An In atom (bonded to 6 O; 3.17 Å from the defect) at interstitial H (charge -1; as H on metal; nearest metals In at 1.9 Å, In at 2.3 Å, Ga at 3.0 Å, Ga at 3.1 Å and In at 3.2 Å) in indium gallium oxide (amorphous, 2 In per 1 Ga) was studied in r2SCAN meta-GGA (remark: not checked against measurements; a learned potential made the glass; usually not the lowest form at this charge; without the cell's charged background, about 0.2 eV higher per unit of positive charge; with the core hole its sign may differ), where its ΔE_B(In 1s, initial state) with respect to the pristine-film In average equals 0.42 eV and its defect-induced initial-state shift in the In 1s binding energy of the same atom equals 0.06 eV.
Within r2SCAN meta-GGA, an In atom (bonded to 5 O; to 6 O without the defect; 2.55 Å from the defect) at an O vacancy with one H 3.9 Å away (charge -1; as H on metal; the missing O was bonded to 1 In and 3 Zn; the metals nearest to the vacant site are In at 1.7 Å, Zn at 1.8 Å, In at 2.4 Å, In at 2.5 Å and Zn at 3.2 Å) in amorphous In-Zn oxide (In:Zn = 1:2) (remark: not checked against measurements; a learned potential made the glass; it may ionize in a larger cell; metals trap two of the electrons, and in HSE06 such forms are almost never as stable as charge +1; includes a lasting rearrangement of the glass; without the cell's charged background, about 0.2 eV higher per unit of positive charge; with the core hole its sign may differ) is found to have a ΔE_B(In 1s, initial state) with respect to the pristine-film In average of 0.69 eV and a defect-induced initial-state shift in the In 1s binding energy of the same atom of 0.25 eV.
Within r2SCAN meta-GGA, an In atom (bonded to 6 O; 3.98 Å from the defect) at an O vacancy holding two H (charge +2; as one H on metal and a hydroxyl; the missing O was bonded to 2 In and 1 Ga; nearest metals Ga at 1.7 Å, In at 2.3 Å, In at 2.9 Å, In at 3.3 Å and Zn at 3.4 Å) in amorphous In-Ga-Zn oxide (In:Ga:Zn = 3:1:1) (remark: not checked against measurements; a learned potential made the glass; includes a lasting rearrangement of the glass; without the cell's charged background, about 0.2 eV higher per unit of positive charge; with the core hole its sign may differ) is found to have a ΔE_B(In 1s, initial state) with respect to the pristine-film In average of 0.36 eV and a defect-induced initial-state shift in the In 1s binding energy of the same atom of -0.09 eV.
An In atom (bonded to 5 O; 3.72 Å from the defect) at an O vacancy (charge +2; the missing O was bonded to 3 In; nearest metals In at 2.0 Å, In at 2.1 Å, In at 2.2 Å, In at 3.4 Å and In at 3.6 Å) in In₂O₃ with an amorphous structure was studied in r2SCAN meta-GGA (remark: not checked against measurements; a learned potential made the glass; without the cell's charged background, about 0.2 eV higher per unit of positive charge; with the core hole its sign may differ), where its ΔE_B(In 1s, initial state) with respect to the pristine-film In average equals -0.10 eV and its defect-induced initial-state shift in the In 1s binding energy of the same atom equals -0.01 eV.